{"compound": "clean Ru(0001) surface", "system": "C atom (in C2H6ClSi; bonded to 3 H and Si) of reacted SiMe2Cl2 (split into C2H6ClSi (on Ru) and Cl (on Ru)), adsorbed at an areal density of 0.99/nm²", "method": "r2SCAN+rVV10", "remark": "other products may be lower", "d(C–H) [Å]": 1.09, "d(C–Si) [Å]": 1.87, "height z (z = 0 at the top heavy atom of the adsorbate-free surface) [Å]": 3.6}
{"compound": "gaseous MoCl3(NMe2)⁻", "system": "quartet, anion of: trichloro(dimethylamido)molybdenum", "method": "ωB97X-D3(BJ)", "zero-point vibrational energy [eV]": 2.323}
{"compound": "InCl₃ adsorbed on bare wurtzite-phase ZnO(101̄0)", "system": "intact molecule, surface coverage 0.75 nm^-2", "method": "RPBE-D3//r2SCAN+rVV10", "remark": "not checked against measurements; counts from the monomer, though the vapour can be largely dimers", "adsorption energy E_ads (negative = exothermic) [eV]": -3.07}
{"compound": "SrHfO₃ (perovskite)", "system": "0% biaxial strain in the (001) film plane, Pnma symmetry, pseudocubic axes a ≤ b, one domain, cell shape and volume fixed, 0 K", "method": "DFT-PBEsol", "remark": "not checked against measurements", "mean static dielectric constant ε_0": 30.2, "static out-of-plane permittivity": 29.3, "ε_s along a": 29.1, "static relative permittivity along the b axis": 32.0, "static permittivity parallel to the c axis": 29.3}